Calculated properties

Calculations on the reaction vtms* → Si(CH3)3* + CH2CH* on Al/Cu-terminated θ-CuAl2(101) (vtms: vinyltrimethylsilane, SiC5H12) with r2SCAN+rVV10//rev-vdW-DF2 (remark: the same calculation in rev-vdW-DF2 missed its lab check; the surface itself rearranges) yield an activation barrier from the adsorbed reactant of 1.13 eV and an energy of the transition state relative to the gas-phase reactant of 0.11 eV. Calculations on the recoil ejection of AlCl2 from the surface of α-Al₂O₃(0001) slab with O exchanged for 2 Cl at a density of 5.1 per nm², starting from the clean surface (center-of-mass impulse on AlCl₂ along the outward normal, with its Al atom 1.59 Å below the highest atom and 2 Al-Cl bonds to the substrate, cell area 1.37 nm², T = 0 K) with r2SCAN molecular dynamics (remark: not checked against measurements; may be off, as the trajectory didn't conserve energy well) yield an outward kinetic energy left to the AlCl3 once it has escaped (estimated after a recoil of 4.294 eV) of 0.10 eV. Calculations on the recoil ejection of Cl from the surface of monolayer of MoS2, then modified (added Cl: 2.9 per nm²) (kick along the outward normal to the Cl atom, which has 1 Cl-Mo bond to the surface and is outermost, 1.40 nm² cell at 0 K) with r2SCAN molecular dynamics (remark: not checked against measurements) yield a threshold recoil energy of 3.32 eV and a ratio of the threshold recoil energy to the frozen-atom removal energy of 1.04. Calculations on an In atom (neighbours O at 2.00, 2.11, 2.23 and 2.38 Å; H at 2.08 Å; nearest metal Zn at 2.88 Å; 2.03 Å from the defect) at an O vacancy holding one H (charge 0; as H on metal; the missing O was bonded to 3 In; nearest metals In at 2.0 Å, In at 2.0 Å, In at 2.3 Å, Zn at 2.8 Å and Zn at 3.0 Å) in amorphous oxide with a metal composition of In:Ga:Zn = 4:2:3 with LAK on r2SCAN geometries (remark: not checked against measurements; a learned potential made the glass; it may ionize in a larger cell; the isotropic part lacks core polarization; this form is never the stable one in HSE06) yield an isotropic ¹¹⁵In hyperfine coupling of 231 MHz, a principal ¹¹⁵In hyperfine value (smallest in size) of 189 MHz, a principal ¹¹⁵In hyperfine value (middle in size) of 199 MHz and a principal ¹¹⁵In hyperfine value (largest in size) of 305 MHz. With r2SCAN with HSE06 band edges, we obtain for Pt on Ga's site in luzonite Ga3AlAs4 (space group P-43m) (an ordered alloy) (remark: may be too deep; such peaks were too low in GaN) an emission peak if radiative (electron capture at charge 0) of 0.70 eV. Calculations on gaseous GaMe(OMe) (name: methoxo(methyl)gallium) with G0W0@ωB97X-D3(BJ)//ωB97X-D3(BJ) (remark: not checked against measurements) yield a binding energy of occupied level 13 (counted from the highest, with levels of like energy grouped) of 30.0 eV. With PW6B95-D3(BJ)//ωB97X-D3(BJ), we obtain for the reaction of Nb(CH₃)₃Cl₂ with HI to form Nb(CH₃)₃ClI and HCl in the gas phase (remark: the same calculation in ωB97M-V missed its lab check on activation energies) an activation enthalpy at 298 K (from separated reactants, singlet path) of 47.0 kJ/mol. With r2SCAN+rVV10, we obtain for EtOH adsorbed on fluorinated bixbyite In2O3(111), with 10.1 F per nm² (coverage 0.56 per nm², intact) (remark: one of several forms of this termination; a bond of the surface opens) a shortest bond from adsorbate O to surface In of 2.17 Å, a shortest hydrogen bond (O-H···F, from the adsorbate's H to the acceptor) of 1.58 Å, a largest change in O-H bond length on adsorption of 0.037 Å and a largest change in C-O bond length on adsorption of 0.020 Å.